Calculated properties

[r²SCAN+rVV10] bare W(110) slab, reaction HfCp(OMe)3 → C8H13HfO3* + H* (by C-H scission; HfCp(OMe)3 = (cyclopentadienyl)trimethoxohafnium) at a full inhibitor layer of aniline (bound by aniline → C6H6N* + ½ H2; 2.0 per nm²), 1.48 nm² cell: Bader charge of the reacting W atom at the transition state = 0.23 e, Bader charge of the reacting C atom at the transition state = -0.33 e, Bader charge of the reacting H atom at the transition state = -0.09 e